First-principles data

| Crystal | Case | Functional | Remark | Length of the new Mn-O bond in the product [Å] |
|---|---|---|---|---|
| amorphous SiO2 with 4.1 OH per nm² | reaction O-H* + Mn(EtCp)2 → O-Mn(EtCp)* + EtCpH (Mn(EtCp)2 = bis(ethylcyclopentadienyl)manganese), 1.45 nm² cell | r2SCAN+rVV10 | one patch of a glass that a learned potential made; the slab has a lower form | 1.90 |